Calculated properties

methylated amorphous SiO2 with 2.8 Si-CH3/nm² and 1.4 OH/nm² (model of SiOCH), reaction [C2H3O2]* + Ta(NMe2)5 → NMe2* + [C2H3O2]Ta(NMe2)4 (Ta(NMe2)5 = pentakis(dimethylamido)tantalum) at a full inhibitor layer of acetic acid (bound by AcOH + OH* → C2H3O2* + H2O; 0.7 per nm²), 1.45 nm² cell, gas at 10 Pa by transition-state theory on HSE06-D3(BJ)//r²SCAN+rVV10 (remark: not checked against measurements; one patch of a glass that a learned potential made; the slab may have a lower form; with estimated vibrations) -> log10 of the rate constant from the adsorbed state in s⁻¹ at 250 °C -7.8